CH₃CHCH* → CH₃CCH* + H* on Mo(111) was studied in RPBE//rev-vdW-DF2 (remark: not checked against measurements), where its surface reaction energy ΔE, each adsorbate in its own cell equals -0.37 eV.
Within optB88-vdW//rev-vdW-DF2, the reaction CH2C(C)C* + O* → CHC(C)C* + OH* on Ru(10-15) (remark: not checked against measurements) is found to have a surface reaction energy ΔE, each adsorbate in its own cell of 1.07 eV.